{"compound": "a-SiO₂ (4.1 OH/nm²)", "system": "H2O adsorbed on a full inhibitor layer of bis(dimethylamino)dimethylsilane (bound by SiMe2(NMe2)2 + H* → SiC4H12N* + C2H7N; 2.1 per nm²), 1.45 nm² cell, gas at 10 Pa", "method": "transition-state theory on r2SCAN+rVV10", "remark": "this method missed its lab check on layers' densities and losses; one patch of a glass that a learned potential made; the slab has a lower form", "log10(equilibrium coverage) of the molecularly adsorbed species at 250 °C, as a fraction of sites and with reactions neglected": -6.0}